Computed values

- Co_3/β-Si₃N₄(10-10), NH₂ density 4.5 nm⁻², NH density 4.5 nm⁻², lowest-energy 3D or upright configuration: r²SCAN+rVV10 (remark: an atom lies within the surface) minimum Co-Co interatomic distance in the cluster 2.21 angstrom, shortest interatomic distance to N in the surface 2.06 angstrom, cluster charge by Bader (QTAIM) partitioning 0.06 e, net spin magnetisation of the cluster by Hirshfeld partitioning 5.2 Bohr magnetons, cluster–support adhesion energy, E_adh (gas-phase cluster fixed in the adsorbed geometry as reference, positive for binding) 2.59 eV
- Co_6 on hydroxylated m-HfO₂(-111) (2.3 terminal and 2.3 bridging OH groups per nm²), lowest in energy among the flat-lying isomers: r²SCAN+rVV10 minimum Co-Co interatomic distance in the cluster 2.28 angstrom, shortest interatomic distance to O in the surface 2.00 angstrom, cluster charge by Bader (QTAIM) partitioning 0.62 e, net spin magnetisation of the cluster by Hirshfeld partitioning 12.2 Bohr magnetons, cluster–support adhesion energy, E_adh (gas-phase cluster fixed in the adsorbed geometry as reference, positive for binding) 6.02 eV
- Co_6 cluster on 1L-MoTe₂, lowest in energy among the flat-lying isomers: r²SCAN+rVV10 (remark: the flat form isn't level) minimum Co-Co interatomic distance in the cluster 2.28 angstrom, shortest interatomic distance to Te in the surface 2.46 angstrom, cluster charge by Bader (QTAIM) partitioning 0.33 e, net spin magnetisation of the cluster by Hirshfeld partitioning 11.7 Bohr magnetons, cluster–support adhesion energy, E_adh (gas-phase cluster fixed in the adsorbed geometry as reference, positive for binding) 4.45 eV